With r2SCAN with semicore states, we obtain for an O atom (bonded to 3 In and 1 Ga at 2.01 to 2.44 Å) in a-InGaZnO₄ (melt-quench model no. 5, without defects) (remark: such values missed their lab check; a learned potential made the glass) a quadrupole coupling C_Q of ¹⁷O of 1.84 MHz.